Simulation summary

| Crystal | System | Theory | Remark | Result |
|---|---|---|---|---|
| decomposition step of surface-bound cyclic C(CHO)CHCHCHCH to cyclic C(CO)CHCHCHCH plus adsorbed H on Rh(100) | - | rev-vdW-DF2 | this method missed its lab check | intrinsic activation energy of the surface step, from the adsorbed reactant 0.73 eV |
| the reaction Ru(acac)2(CO)2* → Ru(acac)2(CO)* + CO* on Ru/Si-terminated CsCl-type RuSi(110) | acac: acetylacetonate | optB88-vdW//rev-vdW-DF2 | the same calculation in rev-vdW-DF2 missed its lab check | intrinsic activation energy of the surface step, from the adsorbed reactant 0.35 eV |
| reaction Mo(cyclo[CCHCHCHCH])(Cp)* → Mo(Cp)* + cyclo[CCHCHCHCH]* on Si-terminated hexagonal MoSi2(10-11) | - | rev-vdW-DF2 | this method missed its lab check; the saddle has no imaginary mode on a rigid slab | intrinsic activation energy of the surface step, from the adsorbed reactant 0.36 eV |
| reaction Ru(EtCp)2* → Ru(cyclo[C(CHCH3)CHCHCHCH])(EtCp)* + H* on Al-terminated RuAl(100) precovered with 1.9 CH3CH(CH2)CH3 per nm² | cell cross-section 1.61 nm^2 | r²SCAN+rVV10//rev-vdW-DF2 | the same calculation in rev-vdW-DF2 missed its lab check on clean surfaces' barriers | intrinsic activation energy of the surface step, from the adsorbed reactant 1.28 eV; change in transition-state energy from the clean surface, with both energies relative to the gas -0.33 eV |
| decomposition of surface-bound CH₃CH₂I to surface-bound CH₃CHI and H on Ru(0001) with 2.0 coadsorbed CH₂CHCHCH₂ per nm² | cell cross-section 1.02 nm^2 | r²SCAN+rVV10//rev-vdW-DF2 | the same calculation in rev-vdW-DF2 missed its lab check on clean surfaces' barriers; only an estimate, as no saddle converged; further bonds break past the saddle; the top lies below the separated reactants or products | intrinsic activation energy of the surface step, from the adsorbed reactant 0.55 eV |
| the reaction (CH3)3CNH2* → CH3C(CH2)(CH3)NH2* + H* on Mo(110) precovered with 5.3 Br per nm² | 1.12 nm² cell | rev-vdW-DF2 | this method missed its lab check on clean surfaces' barriers; the layer rearranges into a higher form than its reference, and a lower one may exist | intrinsic activation energy of the surface step, from the adsorbed reactant 0.82 eV; change in transition-state energy from the clean surface, with both energies relative to the gas 0.58 eV |
| the reaction Ta(NH2)Cp(CO)2* → TaCp(CO)2* + NH2* on N-terminated ε-TaN(10-11) | - | r²SCAN+rVV10//rev-vdW-DF2 | the same calculation in rev-vdW-DF2 missed its lab check; further bonds break past the saddle | intrinsic activation energy of the surface step, from the adsorbed reactant 0.51 eV |
| reaction Ni(tmeda)* → Ni(CH3N(CH3)CH2CHN(CH3)CH3)* + H* on Al-terminated NiAl(100) | tmeda: tetramethylethylenediamine | rev-vdW-DF2 | this method missed its lab check; the barrier may be too low, as DFT didn't follow the whole path | intrinsic activation energy of the surface step, from the adsorbed reactant 1.10 eV |
| the reaction HCl* → Cl* + H* on Al-terminated Al3Ti(110) precovered with 11.4 Cl per nm² | 1.4 nm² cell | RPBE//rev-vdW-DF2 | the surface itself rearranges; the layer rearranges into a lower form than its reference; an adsorbed state may be short-lived; the layer has a lower arrangement that the search missed; counts from the reactant's rearranged layer; the top may be too high, as its layer is in a higher form than the reactant's; may include a further rebuilding of the surface | intrinsic activation energy of the surface step, from the adsorbed reactant 1.03 eV; reverse reaction barrier with respect to separately adsorbed products 1.21 eV |
| the reaction CH3CH2OH* → CH3CH2O* + H* on Pt(111) | - | RPBE//rev-vdW-DF2 | the reactant is unbound in this method, so this means little | intrinsic activation energy of the surface step, from the adsorbed reactant 0.89 eV |
| reaction NiCp(NO)* → Ni(cyclo[CCHCHCHCH])(NO)* + H* on Ni/Si-terminated NiSi(111) precovered with 2.6 H per nm² | cell cross-section 1.16 nm^2 | rev-vdW-DF2 | this method missed its lab check on clean surfaces' barriers; the layer rearranges into a higher form than its reference, and a lower one may exist | intrinsic activation energy of the surface step, from the adsorbed reactant 1.57 eV; E_TS relative to the gas-phase reactant -0.71 eV; change in transition-state energy from the clean surface, with both energies relative to the gas 0.40 eV |
| SiHOCH(CH₃)₂* dissociating to CH₃CH(CH₃)O* + SiH* on Si/Ti-terminated C54 TiSi₂(131) in the a < b < c axis convention | - | rev-vdW-DF2 | this method missed its lab check | intrinsic activation energy of the surface step, from the adsorbed reactant 0.09 eV |
| fragmentation of surface-bound Si₃H₈ into SiH₃SiH₂ and SiH₃ adsorbates on Si-terminated NbSi₂(10-12) after preadsorption of 5.2 × 10¹⁴ I atoms/cm² | cell cross-section 1.53 nm^2 | rev-vdW-DF2 | this method missed its lab check on clean surfaces' barriers; an adsorbed state may be short-lived; DFT didn't follow the whole path | intrinsic activation energy of the surface step, from the adsorbed reactant 0.90 eV |
| decomposition of surface-bound H₂O to surface-bound OH and H on Si-terminated PtSi(011) (b < a < c) bearing an Si precoverage of 15.8 per nm² | cell cross-section 1.58 nm^2 | RPBE//rev-vdW-DF2 | the surface itself rearranges; the search may have missed a lower arrangement of the layer; the reactant is unbound in this method, so this means little | intrinsic activation energy of the surface step, from the adsorbed reactant 0.15 eV |
| RhCl(CO)₂* dissociation to Rh(CO)₂* and Cl* on the Al/Rh-terminated RhAl(110) surface at a preadsorbed C₂H₅ coverage of 4.0 nm⁻² | cell cross-section 1.01 nm^2 | rev-vdW-DF2 | this method missed its lab check on clean surfaces' barriers | intrinsic activation energy of the surface step, from the adsorbed reactant 0.10 eV; E_TS relative to the gas-phase reactant -2.94 eV |
| the reaction H2* → 2 H* on Al/Co-terminated CoAl(110) precovered with 7.7 Cl per nm² | 0.91 nm² cell | r²SCAN+rVV10//rev-vdW-DF2 | the same calculation in rev-vdW-DF2 missed its lab check on clean surfaces' barriers; it may split as it lands; the program warned about an electronic state; the slab's lower magnetic state isn't used | intrinsic activation energy of the surface step, from the adsorbed reactant 1.12 eV |
| the reaction Hf(HN(CH3)2)Cp(NH)* → HfCp(NH)* + HN(CH3)2* on Hf/N-terminated HfN(100) | - | rev-vdW-DF2 | this method missed its lab check | intrinsic activation energy of the surface step, from the adsorbed reactant 0.15 eV |
| reaction Ti(CH3)Cp2* → TiCp2* + CH3* on N/Ti-terminated TiN(100) | - | optB88-vdW//rev-vdW-DF2 | the same calculation in rev-vdW-DF2 missed its lab check; the barrier may be far too high, as the path may not begin at the reactant's lowest pose | intrinsic activation energy of the surface step, from the adsorbed reactant 1.39 eV |
| elementary step SiH₃Cl* → SiH₂Cl* + H* on the Si termination of TaSi₂(10-12) at 15.7 nm⁻² F precoverage | cell cross-section 1.53 nm^2 | RPBE//rev-vdW-DF2 | the surface itself rearranges; the layer rearranges into a lower form than its reference; an adsorbed state may be short-lived; it may split as it lands; the layer has a lower arrangement that the search missed; counts from the reactant's rearranged layer; the top may be too high, as its layer is in a higher form than the reactant's; the search may have missed a lower arrangement of the layer; may include a further rebuilding of the surface; the saddle is mainly another motion than the bond's breaking; the reactant is unbound in this method, so this means little | intrinsic activation energy of the surface step, from the adsorbed reactant 1.40 eV |
| dissociation of adsorbed CH₃C(CH₃)NH into CH₃C(CH₃)N* and H* on Al-terminated Ni₂Al₃(10-11) | - | optB88-vdW//rev-vdW-DF2 | the same calculation in rev-vdW-DF2 missed its lab check; the surface itself rearranges | intrinsic activation energy of the surface step, from the adsorbed reactant 1.55 eV; E_TS relative to the gas-phase reactant -0.83 eV |
| the reaction Al(dmap)(CH3)* → Al(dmap)* + CH3* on Al/Cu-terminated η2-CuAl(001) (axes b < c < a) | dmap: 1-dimethylamino-2-propoxide | r²SCAN+rVV10//rev-vdW-DF2 | the same calculation in rev-vdW-DF2 missed its lab check; the barrier may be too low, as DFT didn't follow the whole path | intrinsic activation energy of the surface step, from the adsorbed reactant 0.86 eV |
| reaction C6H6* → cyclo[CCHCHCHCHCH]* + H* on Si-terminated tetragonal WSi2(112) precovered with 14.5 Si per nm² | cell cross-section 1.24 nm^2 | optB88-vdW//rev-vdW-DF2 | the same calculation in rev-vdW-DF2 missed its lab check on clean surfaces' barriers; the layer rearranges into a lower form than its reference; an adsorbed state may be short-lived; the search may have missed a lower arrangement of the layer | intrinsic activation energy of the surface step, from the adsorbed reactant 1.10 eV |
| the reaction SiFI3* → SiI3* + F* on Si-terminated HfSi(210) (axes b < c < a) | - | r²SCAN+rVV10//rev-vdW-DF2 | the same calculation in rev-vdW-DF2 missed its lab check; an adsorbate has partly split; it probably has a faster way to split | intrinsic activation energy of the surface step, from the adsorbed reactant 1.47 eV |
| Ir(acac)(CO)₂(a) → Ir(acac)(CO)(a) + CO(a) over Ir(211) carrying a preadsorbed B layer of 2.2 per nm² | 1.82 nm² cell, acac: acetylacetonate | r²SCAN+rVV10//rev-vdW-DF2 | the same calculation in rev-vdW-DF2 missed its lab check on clean surfaces' barriers | intrinsic activation energy of the surface step, from the adsorbed reactant 0.12 eV; E_TS relative to the gas-phase reactant -3.90 eV |